First-principles data

## Sc3SeS2 (P-3m1)
r2SCAN results
mass density: 4.14 g/cm^3
formation energy ΔE_cp relative to the most competing phases: 46 meV atom⁻¹
density of states at the Fermi energy: 0.53 per eV per atom

## Zr₂O (P3̄m1, no. 164)
r2SCAN results
mass density: 6.82 g/cm^3
formation energy ΔE_cp relative to the most competing phases: 74 meV atom⁻¹
cohesive energy: 6.64 eV/atom
density of states at the Fermi energy: 0.28 per eV per atom

## LiAl2TaN4 (Pmn21)
r2SCAN results
ε(0): 9.4

## CdTe2 (Pbca), temperature: 600, bands: hse06, carriers: holes, doping: 19
r2SCAN's bands fitted to HSE06's (with spin-orbit coupling) results
electronic band gap used (HSE06 hybrid functional, spin-orbit effects included): 0.94 eV